{"compound": "surface reaction Ru(acac)3(ads) → Ru(acac)2(ads) + acac(ads) on Ru(10-15) at an initial H coverage of 8.9 nm⁻²", "system": "1.69 nm² cell, acac: acetylacetonate", "method": "optB88-vdW//rev-vdW-DF2", "remark": "the same calculation in rev-vdW-DF2 missed its lab check on clean surfaces' barriers", "activation energy from the adsorbed reactant [eV]": 0.32, "transition-state energy relative to the gas-phase reactant [eV]": -3.17, "ΔΔE_TS (covered − clean, each vs. gas phase) [eV]": 1.71}
{"compound": "[CH3][N]1[Si]2[N]([CH3])[C]12[CH3]* → cyclo[C(CH3)N(CH3)SiN(CH3)]* on cobalt (0001)", "method": "r2SCAN+rVV10//rev-vdW-DF2", "remark": "the same calculation in rev-vdW-DF2 missed its lab check; an earlier saddle may be higher; further bonds break past the saddle", "activation energy from the adsorbed reactant [eV]": 0.66}
{"compound": "the reaction AlCl3* → AlCl2* + Cl* on Al-terminated NiAl(100)", "method": "r2SCAN+rVV10//rev-vdW-DF2", "remark": "the same calculation in rev-vdW-DF2 missed its lab check", "activation energy from the adsorbed reactant [eV]": 0.34, "transition-state energy relative to the gas-phase reactant [eV]": -2.57}
{"compound": "reaction HfCp2(NH)* → HfCp2* + NH* on Hf/N-terminated HfN(100)", "method": "optB88-vdW//rev-vdW-DF2", "remark": "the same calculation in rev-vdW-DF2 missed its lab check; an adsorbate's ring lies on the surface, and has nearly left its metal; the barrier may be far too high, as the path may not begin at the reactant's lowest pose", "activation energy from the adsorbed reactant [eV]": 2.10}
{"compound": "MoO2F2(ads) → MoOF2(ads) + O(ads) on Mo(110) at a CO precoverage of 10.7 nm⁻²", "system": "1.12 nm² cell", "method": "RPBE//rev-vdW-DF2", "remark": "the layer rearranges into a higher form than its reference, and a lower one may exist; the reactant is unbound in this method, so this means little", "activation energy from the adsorbed reactant [eV]": 1.05}
{"compound": "H loss from cyclo[CCCH2CHCCHCHCH]* to the surface, giving cyclo[CCCHCHCCHCHCH]* + H*, on Rh(100)", "method": "rev-vdW-DF2", "remark": "this method missed its lab check", "activation energy from the adsorbed reactant [eV]": 1.00}
{"compound": "loss of one Cl atom from adsorbed SiClF to the Co/Si-terminated CoSi2(110) surface, leaving SiF* and Cl*", "method": "rev-vdW-DF2", "remark": "this method missed its lab check", "activation energy from the adsorbed reactant [eV]": 0.35}
{"compound": "reaction SiO* → O* + Si* on Si-terminated Mo3Si(110) precovered with 17.7 Si per nm²", "system": "1.35 nm² cell", "method": "RPBE//rev-vdW-DF2", "remark": "the surface itself rearranges; the barrier may be too high, as the path starts above the reactants' lowest state; the search may have missed a lower arrangement of the layer", "activation energy from the adsorbed reactant [eV]": 1.06, "E_a,rev (from separately adsorbed products) [eV]": 1.29}
{"compound": "reaction NiCp2* → Ni(Cp)* + (Cp)* on Ni/Si-terminated NiSi(111) precovered with 3.9 I per nm²", "system": "1.54 nm² cell", "method": "RPBE//rev-vdW-DF2", "remark": "the layer rearranges into a higher form than its reference, and a lower one may exist; DFT didn't follow the whole path; the reactant is unbound in this method, so this means little", "activation energy from the adsorbed reactant [eV]": 1.82}
{"compound": "the reaction ScBr3* → ScBr2* + Br* on Al/Sc-terminated Al3Sc(111) precovered with 3.4 CH3CH(CH2)CH3 per nm²", "system": "1.16 nm² cell", "method": "rev-vdW-DF2", "remark": "this method missed its lab check on clean surfaces' barriers; the layer rearranges into a higher form than its reference, and a lower one may exist; the barrier may be too high, as the path starts above the reactants' lowest state; the saddle has no imaginary mode on a rigid slab", "activation energy from the adsorbed reactant [eV]": 0.58}
{"compound": "HCHO(ads) → HCO(ads) + H(ads) on Ir(111) at a CH2CHCH2 precoverage of 2.9 nm⁻²", "system": "1.03 nm² cell", "method": "rev-vdW-DF2", "remark": "this method missed its lab check on clean surfaces' barriers; the saddle is mainly another motion than the bond's breaking", "activation energy from the adsorbed reactant [eV]": 0.11, "E_a,rev (from separately adsorbed products) [eV]": 0.74}
{"compound": "reaction Al(C2H5)3* → Al(C2H5)2* + C2H5* on Al-terminated θ-CuAl2(001) precovered with 2.2 Me-amd per nm²", "system": "1.83 nm² cell, Me-amd: N,N'-dimethylacetamidinate", "method": "optB88-vdW//rev-vdW-DF2", "remark": "the same calculation in rev-vdW-DF2 missed its lab check on clean surfaces' barriers; the surface itself rearranges; the layer has a lower arrangement that the search missed; the barrier may be too high, as the path starts above the reactants' lowest state; the saddle has no imaginary mode on a rigid slab; the layer rearranges into a higher form than its reference, and a lower one may exist", "activation energy from the adsorbed reactant [eV]": 0.71}
{"compound": "reaction Al(C2H5)(hfac)* → Al(hfac)* + C2H5* on Al/Cu-terminated η2-CuAl(001) (axes b < c < a)", "system": "hfac: hexafluoroacetylacetonate", "method": "r2SCAN+rVV10//rev-vdW-DF2", "remark": "the same calculation in rev-vdW-DF2 missed its lab check", "activation energy from the adsorbed reactant [eV]": 1.67}
{"compound": "loss of one H atom from adsorbed CH2OH to the Al/Ru-terminated RuAl(110) surface, leaving CHOH* and H*", "method": "optB88-vdW//rev-vdW-DF2", "remark": "the same calculation in rev-vdW-DF2 missed its lab check", "activation energy from the adsorbed reactant [eV]": 0.10}
{"compound": "reaction HfCpCl* → HfCl* + (Cp)* on Si-terminated HfSi(210) (axes b < c < a)", "method": "rev-vdW-DF2", "remark": "this method missed its lab check; a much lower path may exist", "activation energy from the adsorbed reactant [eV]": 2.08}
{"compound": "the reaction SiH2Cl2* → SiH2Cl* + Cl* on Co/Si-terminated CoSi(100) precovered with 3.4 CH2CHCH2 per nm²", "system": "1.17 nm² cell", "method": "r2SCAN+rVV10//rev-vdW-DF2", "remark": "the same calculation in rev-vdW-DF2 missed its lab check on clean surfaces' barriers; the layer rearranges into a higher form than its reference, and a lower one may exist; an adsorbed state may be short-lived; it may split as it lands; the saddle has no imaginary mode on a rigid slab; the slab's lower magnetic state isn't used", "activation energy from the adsorbed reactant [eV]": 0.49}
{"compound": "Ta(CH3)3Cl2(ads) → Ta(CH2)(CH3)2Cl2(ads) + H(ads) on TaSi2(10-12) (Si termination, I precoverage 6.5 nm⁻²)", "system": "1.53 nm² cell", "method": "RPBE//rev-vdW-DF2", "remark": "the surface itself rearranges; an adsorbed state may be short-lived; the layer rearranges into a higher form than its reference, and a lower one may exist; the search may have missed a lower arrangement of the layer; the reactant is unbound in this method, so this means little", "activation energy from the adsorbed reactant [eV]": 3.67}
{"compound": "CHNH* splitting into CH* and NH* on the (110) facet of D0₂₃-ZrAl3, Al-terminated", "method": "rev-vdW-DF2", "remark": "this method missed its lab check", "activation energy from the adsorbed reactant [eV]": 0.76}
{"compound": "dissociation of adsorbed AlH(CH3)2 into adsorbed AlH(CH3) and CH3 on the Al/Co-terminated CoAl(110) surface bearing 3.3 CH2CHCH2 per nm²", "system": "0.91 nm² cell", "method": "RPBE//rev-vdW-DF2", "remark": "the saddle has no imaginary mode on a rigid slab; the barrier may be too low, as DFT didn't follow the whole path", "activation energy from the adsorbed reactant [eV]": 1.19, "E_a,rev (from separately adsorbed products) [eV]": 1.97, "transition-state energy relative to the gas-phase reactant [eV]": 0.04}
{"compound": "the reaction AlCl2F* → AlCl2* + F* on Al-terminated Ni2Al3(10-11)", "method": "RPBE//rev-vdW-DF2", "activation energy from the adsorbed reactant [eV]": 0.52, "transition-state energy relative to the gas-phase reactant [eV]": -1.40}
{"compound": "elementary step SiHBr2* + * → SiBr2* + H* on Mo5Si3(110) with Si termination", "method": "rev-vdW-DF2", "remark": "this method missed its lab check", "activation energy from the adsorbed reactant [eV]": 0.70}
{"compound": "Ti(CH3)Cl2(a) → Ti(CH3)Cl(a) + Cl(a) step on the C49-TiSi2(021) slab terminated by Si (bulk cell with a < c < b)", "method": "r2SCAN+rVV10//rev-vdW-DF2", "remark": "the same calculation in rev-vdW-DF2 missed its lab check; the surface itself rearranges; the saddle has no imaginary mode on a rigid slab; the barrier may be far too high, as the path may not begin at the reactant's lowest pose; the saddle is mainly another motion than the bond's breaking", "activation energy from the adsorbed reactant [eV]": 0.69}
{"compound": "SiH3Cl* → SiH3* + Cl* on tetragonal MoSi2(112), Si-terminated, 4.0 N(CH3)2 nm⁻² precoverage", "system": "1.24 nm² cell", "method": "r2SCAN+rVV10//rev-vdW-DF2", "remark": "the same calculation in rev-vdW-DF2 missed its lab check on clean surfaces' barriers; the barrier may be too low, as DFT didn't follow the whole path", "activation energy from the adsorbed reactant [eV]": 1.55, "transition-state energy relative to the gas-phase reactant [eV]": 1.21}
{"compound": "the reaction Pt(CH3)(CO)2* → Pt(CO)2* + CH3* on Pt(111)", "method": "optB88-vdW//rev-vdW-DF2", "remark": "the same calculation in rev-vdW-DF2 missed its lab check; a ligand is bound by another atom than usual; the barrier may be too low, as DFT didn't follow the whole path; an earlier saddle may be higher", "activation energy from the adsorbed reactant [eV]": 0.43}
{"compound": "reaction Ru(CO)4* → Ru(CO)3* + CO* on Ru/Si-terminated CsCl-type RuSi(110) precovered with 4.1 CO per nm²", "system": "0.97 nm² cell", "method": "r2SCAN+rVV10//rev-vdW-DF2", "remark": "the same calculation in rev-vdW-DF2 missed its lab check on clean surfaces' barriers; it may split as it lands; the barrier may be too high, as the path starts above the reactants' lowest state; the saddle has no imaginary mode on a rigid slab", "activation energy from the adsorbed reactant [eV]": 0.32}
{"compound": "SiH3CH3(ads) → SiH2CH3(ads) + H(ads) on NbSi2(10-12) (Si termination, Br precoverage 6.5 nm⁻²)", "system": "1.53 nm² cell", "method": "RPBE//rev-vdW-DF2", "remark": "the surface itself rearranges; an adsorbed state may be short-lived; the reactant is unbound in this method, so this means little", "activation energy from the adsorbed reactant [eV]": 1.21}
{"compound": "the reaction CHOH* → CH* + OH* on Sc/Si-terminated ScSi(010) (axes c < a < b)", "method": "RPBE//rev-vdW-DF2", "activation energy from the adsorbed reactant [eV]": 0.10}